Calculations on the gas-phase ion-pair formation e⁻ + Ir(hfac)(C2H4) → Ir(C2H4)⁺ + hfac⁻ + e⁻ (hfac: hexafluoroacetylacetonato) with r2SCAN-D4//ωB97X-D3(BJ) (remark: not checked against measurements) yield a 0 K thermochemical limit for the reaction of 7.67 eV.